With r2SCAN meta-GGA, we obtain for Li2CrMn3As3 (#15) a mean atomic volume of 18.0 A^3/atom.
With r²SCAN+rVV10, we obtain for NiPdO3 (#148) a maximum magnetic moment on an individual atom of 1.54 μ_B, a magnetisation μ_0M of 0.00 T and a min(E_non-FM) − E_FM of -15 meV per magnetic atom.
Calculations on Li2Mn(OH)6 (#147) with r²SCAN+rVV10 yield a crystallographic density D_x of 2.70 g/cm3, an energy relative to competing phases of 26 meV/atom and an atomisation energy per atom of 4.06 eV per atom.
Calculations on YOCl (#166) with HSE06 hybrid DFT yield a calculated smallest valence-to-conduction band separation at the same k-point of 6.30 eV.
With r2SCAN meta-GGA, we obtain for Ni4P7 (#146) a magnetization M of 0.00 μB per atom.
With r²SCAN+rVV10, we obtain for Ba(PF6)2 (P-3m1) a mean atomic volume of 13.2 A^3/atom.
With r²SCAN+U, we obtain for LiLa2CoO6 (R-3) (remark: the magnetic order is undecided) a magnetization M of 0.00 μB per atom.
Calculations on MgPt (#123) with r2SCAN meta-GGA yield a mean atomic volume of 15.4 A^3/atom.
Calculations on Li3RhO3 (#8) with HSE06 hybrid DFT yield a calculated bandgap of 3.28 eV.
With r2SCAN meta-GGA, we obtain for SrAl2O4 (#182) a magnetization M of 0.00 μB per atom.
With r²SCAN+rVV10, we obtain for CsMnCl3 (R-3m) a magnetization M of 0.00 μB per atom.
Calculations on K2TlSbI6 (#146) with HSE06 hybrid DFT yield a calculated bandgap of 2.08 eV.
Calculations on FeMo2O4(SO4)2 (#2) with r2SCAN meta-GGA yield a crystallographic density D_x of 3.36 g/cm3, an energy relative to competing phases of 54 meV/atom and an atomisation energy per atom of 4.97 eV per atom.
Calculations on Nb5AlSn2 (#140) with DFT (PBE) yield an E_form of -0.23 eV per atom.
Calculations on CsLi3Cd2Se4 (I-4m2) with r2SCAN meta-GGA yield an E_form of -1.19 eV per atom.
Calculations on CaMnO2 (R-3m) with r2SCAN meta-GGA yield a crystallographic density D_x of 4.33 g/cm3, an energy relative to competing phases of 46 meV/atom and an atomisation energy per atom of 5.26 eV per atom.
Calculations on BeB2C2 (#9) with HSE06 hybrid DFT yield a calculated smallest valence-to-conduction band separation at the same k-point of 2.29 eV.
Calculations on Rh2IrPt (#160) with r2SCAN meta-GGA yield a magnetization M of 0.00 μB per atom.
With r2SCAN meta-GGA, we obtain for Ag6V2O7 (P1) a magnetization M of 0.00 μB per atom.
Calculations on AlIrS3 (#161) with HSE06 hybrid DFT yield a calculated bandgap of 2.18 eV.
With r²SCAN+U, we obtain for BeW2F8 (#5) a maximum magnetic moment on an individual atom of 1.48 μ_B, a magnetisation μ_0M of 0.00 T and a min(E_non-FM) − E_FM of -30 meV per magnetic atom.
Calculations on TlFeCl6 (#148) with r²SCAN+U yield an E_form of -0.88 eV per atom.
When NaInS2 (R-3m) is measured, the band gap is 2.3 eV. With GW (G0W0 from r²SCAN), we obtain for NaInS2 (#3) (start: r²SCAN) a calculated bandgap of 1.21 eV.
With PBE+U, we obtain for MnFeO3 (C2) a maximum magnetic moment on an individual atom of 3.79 μ_B, a magnetisation μ_0M of 0.00 T and a min(E_non-FM) − E_FM of -123 meV per magnetic atom.
Calculations on CsFe2O4 (#2) with r²SCAN+U yield a crystallographic density D_x of 4.75 g/cm3 and an energy relative to competing phases of 76 meV/atom.
With r2SCAN meta-GGA, we obtain for SrBi3 (Pm-3m) a crystallographic density D_x of 9.20 g/cm3, an energy relative to competing phases of 55 meV/atom, an atomisation energy per atom of 2.64 eV per atom and a Fermi-level density of states of 0.44 per eV per atom.
Calculations on SrCuMn2O6 (#12) with r2SCAN meta-GGA yield a relative volume expansion due to spin polarization of 3.86 % and a magnetic deformation proxy of 2.13 %.
With DFT (PBE), we obtain for BC2N (#38) a magnetization M of 0.00 μB per atom.
Calculations on Rb4ZnO3 (#9) with DFT (PBE) yield a magnetization M of 0.00 μB per atom.
Calculations on KNaO (#82) with r²SCANh yield a calculated bandgap of 3.03 eV.
With r²SCAN+rVV10, we obtain for RaThF6 (R-3c) a calculated bandgap of 6.81 eV.
Calculations on CsRb3S2 (P21/m) with r²SCAN+rVV10 yield a magnetization M of 0.00 μB per atom.